orthorhombic Nb1 O4 Ru1 [Cmmm, orthorhombic] by r²SCAN → magnetic moment per atom 0.00 μ_B/atom
WPt [Pmma] by r²SCAN → magnetic moment per atom 0.00 μ_B/atom
hexagonal Au1 Nd1 Sn1 [P6_3mc, hexagonal] by PBE (remark: 4f moments left out) → magnetic moment per atom 0.00 μ_B/atom
orthorhombic P3 Rb2 [Fmmm, orthorhombic] by PBE → magnetic moment per atom 0.00 μ_B/atom